Q: What does OFR2 give for MnFe8Ni3 (Pmmm) (at 7.5 GPa)?
A: The average DOS within approximately ±0.4 eV of the Fermi level is 0.893 states/eV per atom, the spin polarization P close to the Fermi level is -45.36 % and the maximum local spin moment is 3.220 Bohr magnetons.

Task: estimate the PBEsol result for monoclinic Zr5MoN5 (C2/m, monoclinic).
Answer: average DOS within approximately ±0.4 eV of the Fermi level 0.504 states/eV per atom

Q: What does OFR2 give for trigonal Nb4Si2BC (P312, trigonal)?
A: The average DOS within approximately ±0.4 eV of the Fermi level is 0.398 states/eV per atom.

Task: estimate the HSE06 result for VTi2Si3C6 (P3m1) (at 8 GPa).
Answer: average DOS within approximately ±0.4 eV of the Fermi level 0.176 states/eV per atom

Task: estimate the MS-PBEl result for hexagonal TiLa3Sb5 (P63/mcm, hexagonal) (remark: doubtful).
Answer: average DOS within approximately ±0.4 eV of the Fermi level 0.406 states/eV per atom

Task: estimate the r2SCAN result for monoclinic Zr2TiHfO2 (Pm, monoclinic) (Pm site ordering, fraction of unlike pairs = 62%).
Answer: average DOS within approximately ±0.4 eV of the Fermi level 0.324 states/eV per atom and configurational energy relative to the ordered Pm structure containing 46% unlike pairs 4.848 meV/atom

Q: What does HSE06 give for GaAl2N2As (P3m1) (+0.75% biaxial strain in the (10-10) plane)?
A: The average DOS within approximately ±0.4 eV of the Fermi level is 0.086 states/eV per atom.

Q: What does PBEsol give for orthorhombic CuFeSi (Cmcm, orthorhombic)?
A: The average DOS within approximately ±0.4 eV of the Fermi level is 0.558 states/eV per atom and the maximum local spin moment is 1.536 Bohr magnetons.

Task: estimate the HISS result for orthorhombic PdNbSi (Pnma, orthorhombic) (uniaxially strained by +2% along [100], zero transverse strain).
Answer: average DOS within approximately ±0.4 eV of the Fermi level 0.392 states/eV per atom, E(ε) − E(0) 5.668 meV/atom and σ_uniaxial (tensile > 0) 5.957 GPa

Task: estimate the LDA result for hexagonal WFeP2 (P63/mmc, hexagonal) (remark: doubtful: the average over energy may be far from the value at the Fermi level itself, and can even change the other way).
Answer: average DOS within approximately ±0.4 eV of the Fermi level 0.714 states/eV per atom

Q: What does EV93 give for triclinic C10H8Cl2AgI2N2 (P-1, triclinic) (remark: doubtful: a missing or small moment may come from starting with too little spin, or none)?
A: The average DOS within approximately ±0.4 eV of the Fermi level is 0.110 states/eV per atom.

Task: estimate the r2SCAN+D3(BJ) result for hexagonal niobium(IV) telluride (NbTe2) (P-6m2, hexagonal).
Answer: average DOS within approximately ±0.4 eV of the Fermi level 0.747 states/eV per atom

Task: estimate the rVV10 result for Hf3V2Se9Te (P3m1).
Answer: average DOS within approximately ±0.4 eV of the Fermi level 0.434 states/eV per atom, spin polarization P close to the Fermi level 64.27 % and maximum local spin moment 1.332 Bohr magnetons

Q: What does LDA give for Ca2Hf2Ni11Pd (I4/mmm)?
A: The average DOS within approximately ±0.4 eV of the Fermi level is 1.141 states/eV per atom, the spin polarization P close to the Fermi level is -17.03 % and the maximum local spin moment is 0.204 Bohr magnetons.

Q: What does vdW-DF2 give for orthorhombic Ni3CoV4Si4 (Pmm2, orthorhombic)?
A: The average DOS within approximately ±0.4 eV of the Fermi level is 0.677 states/eV per atom.

Q: What does r2SCAN give for monoclinic Co2Zr8N (C2/m, monoclinic) (ε_[010] = -2.4%, uniaxial) (remark: doubtful: the average over energy may be far from the value at the Fermi level itself, and can even change the other way)?
A: The average DOS within approximately ±0.4 eV of the Fermi level is 0.886 states/eV per atom.

Q: What does r2SCAN give for monoclinic GaAlAg4Y6 (C2/m, monoclinic)?
A: The average DOS within approximately ±0.4 eV of the Fermi level is 0.727 states/eV per atom.

Q: What does rVV10 give for hexagonal SnSiNi6Ge4 (P6/mmm, hexagonal) (remark: doubtful)?
A: The average DOS within approximately ±0.4 eV of the Fermi level is 0.576 states/eV per atom.

Q: What does mBEEF give for monoclinic VWMo2Se5Te3 (Pm, monoclinic) (at 6 GPa) (remark: doubtful: the average over energy may be far from the value at the Fermi level itself, and can even change the other way)?
A: The average DOS within approximately ±0.4 eV of the Fermi level is 0.340 states/eV per atom.

Task: estimate the PBEsol result for tetragonal Hf2NbO6 (P42/mnm, tetragonal).
Answer: average DOS within approximately ±0.4 eV of the Fermi level 0.570 states/eV per atom

Task: estimate the PBEsol result for Cu2HgGeSe3Te (Cm).
Answer: average DOS within approximately ±0.4 eV of the Fermi level 0.152 states/eV per atom

Task: estimate the PBEsol result for orthorhombic Rh2NiZr (Pmmm, orthorhombic) (remark: doubtful: it relaxed to a cell whose proportions differ from the given one's by over 8%).
Answer: average DOS within approximately ±0.4 eV of the Fermi level 0.967 states/eV per atom

Task: estimate the PBEsol result for IrCo5Ni (Cmmm) (+3% biaxial strain in the (100) plane, other dimensions held).
Answer: average DOS within approximately ±0.4 eV of the Fermi level 1.297 states/eV per atom, spin polarization P close to the Fermi level -41.67 %, maximum local spin moment 1.763 Bohr magnetons, E(ε) − E(0) 30.25 meV/atom and ⟨σ_∥⟩ (tension positive) 13.64 GPa

Task: estimate the PBEsol result for triclinic CdZn3Pt4Hf4 (P-1, triclinic) (+1.2% biaxial strain parallel to (010)).
Answer: average DOS within approximately ±0.4 eV of the Fermi level 0.436 states/eV per atom, E(ε) − E(0) 4.223 meV/atom and ⟨σ_∥⟩ (tension positive) 3.303 GPa

Task: estimate the rVV10 result for triclinic C20H10N4Se2 (P-1, triclinic).
Answer: average DOS within approximately ±0.4 eV of the Fermi level 0.065 states/eV per atom

Task: estimate the r2SCAN result for monoclinic Y2La4Si3Se3 (C2/m, monoclinic).
Answer: average DOS within approximately ±0.4 eV of the Fermi level 0.349 states/eV per atom

Task: estimate the PBEsol result for In6AlP3As4 (R3m).
Answer: average DOS within approximately ±0.4 eV of the Fermi level 0.443 states/eV per atom

Q: What does N12 give for orthorhombic ReMo3S6Te2 (Imm2, orthorhombic)?
A: The average DOS within approximately ±0.4 eV of the Fermi level is 0.319 states/eV per atom.

Task: estimate the rev-vdW-DF2 result for UPt2In (I4/mmm).
Answer: average DOS within approximately ±0.4 eV of the Fermi level 1.537 states/eV per atom and maximum local spin moment 1.531 Bohr magnetons

Q: What does PBEsol give for trigonal ordered Hf0.5Ti1.5Sn (P-3m1, trigonal) (P-3m1 site ordering, fraction of unlike pairs = 43%)?
A: The average DOS within approximately ±0.4 eV of the Fermi level is 0.889 states/eV per atom and the ΔE relative to the P-6m2 configuration is -6.065 meV/atom.

Q: What does BEEF-vdW give for cubic GaMnMo4Se8 (F-43m, cubic) (-2% biaxial strain parallel to (111))?
A: The average DOS within approximately ±0.4 eV of the Fermi level is 0.406 states/eV per atom, the spin polarization P close to the Fermi level is -75.74 % and the maximum local spin moment is 2.722 Bohr magnetons.

Task: estimate the MS1 result for RuIrO4 (Pmn21) (+1.2% biaxial strain in the (001) plane) (remark: doubtful: the average over energy may be far from the value at the Fermi level itself, and can even change the other way).
Answer: average DOS within approximately ±0.4 eV of the Fermi level 0.436 states/eV per atom